Computed values

compound & space group & system & method & remark & effective mass of electrons [mₑ] \\
\hline
Ag$_{3}$Cl$_{2}$Br & I4/mmm & - & GFN1-xTB (tight binding) & - & 0.70 \\
hafnium silicate & F$\bar{4}$3m & -1% biaxial strain in the (111) plane & DFT-LDA & - & 0.65 \\
Al$_{3}$B$_{5}$N$_{8}$ & Imm2 & at 1.5 GPa & optB88-vdW & - & 0.87 \\
ordered GeS$_{1.5}$Se$_{0.5}$ & - & sheet, on the lattice of Sn2S3Se & GGA-PBEsol & doubtful & 0.35 \\
HgMgTe2 & P63mc & - & GGA-PBE & doubtful: the gap is so narrow that the bands may be inverted & 0.03 \\
Ti$_{2}$ZnMgO$_{6}$ & R3 & -0.5% biaxial strain in the (0001) plane & WC & doubtful & 3.23 \\
Sb2O3 & Pccn & +1.5% biaxial strain in the (001) plane & GGA-PBEsol & - & 0.54 \\
Al5GaAs4Sb2 & P1 & +2% biaxial strain in the (100) plane & DFT-LDA & - & 0.06 \\
RbCsTeI$_{6}$ & F$\bar{4}$3m & - & SCAN & - & 0.25 \\
Zr$_{2}$SnGeO$_{8}$ & P$\bar{4}$m2 & - & GGA-PBE & - & 0.28 \\
TiMg$_{2}$SiO$_{6}$ & Cm & - & vdW-DF-cx & doubtful & 2.50 \\
InAlO3 & R3c & +1.5% uniaxial strain along [1-100] & DFT-LDA & - & 0.29 \\